Computed values

We ran DFT-PBEsol on rhombohedral TaNb₃C₃ [R3m] and found that its room-temperature resistivity is 77 μΩ cm.
When hexagonal MoP (+0.5% equibiaxial strain in (0001)) is calculated with DFT-PBEsol, the room-temperature resistivity is 10 μΩ cm.